| Formula | Case | Functional | Remark | Fermi-contact hyperfine coupling a for silicon-29 [MHz] | A_dip(²⁹Si) (A∥ = A_iso + 2A_dip) [MHz] |
|---|---|---|---|---|---|
| 3C-SiC | Cu_{Si}, 3C polytype, charge 0, spin 3/2, about Td symmetry, nucleus: Si with 4 C at 1.88 to 1.89 Å, 6.17 Å from the atom with the most spin, mean of 12 alike | r2SCAN on HSE06 geometries | the isotropic part lacks core polarization | -0.33 | -0.30 |